Computed values

Ca2 Ge2 Mg1 [P4/mbm] / r2SCAN / electric field gradient (EFG) Vzz at calcium nuclei: 1.60 ×10²¹ V/m² / η of the EFG at Ca: 0.04 / magnitude of the Ca quadrupole coupling constant: 1.58 MHz / highest Ca NQR frequency: 0.338 MHz / electric field gradient (EFG) Vzz at magnesium nuclei: 1.41 ×10²¹ V/m² / η of the EFG at Mg: 0.00